First-principles data

We ran r²SCAN on a Zn atom (neighbours O at 1.94, 2.00 and 2.03 Å; H at 1.67 Å; nearest metal Zn at 2.75 Å; 1.67 Å from the defect) at an O vacancy holding one H (charge +1; as H on metal; the missing O was bonded to 1 Ga and 3 Zn; nearest metals Zn at 1.8 Å, Zn at 1.9 Å, Zn at 2.3 Å, Ga at 2.8 Å and Zn at 3.3 Å) in amorphous In-Ga-Zn-O (In:Ga:Zn = 1:3:6) (remark: not checked against measurements; a learned potential made the glass; without the cell's charged background, about 0.2 eV higher per unit of positive charge; with the core hole its sign may differ) and found that its Zn 1s BE shift (initial state only) vs. mean Zn BE of the defect-free film is 0.81 eV and its ΔEB(Zn 1s, initial state) with respect to the same site in the defect-free cell is 0.56 eV.
When one excess H2O in molecular or dissociated (2 OH) form in a-InGaZnO (In/Ga/Zn = 2/1/2) (at a site beside a void where it rests at charge 0 as two hydroxyls, with O bonded to In at 2.10 Å, In at 2.12 Å, and O bonded to Zn at 2.06 Å, Zn at 2.16 Å, In at 2.32 Å) is calculated with HSE (remark: a learned potential made the glass; not checked against measurements, and a related check on crystals missed; one site in one model; includes a lasting rearrangement of the glass), the E(2 OH) − E(intact molecule) is -0.72 eV.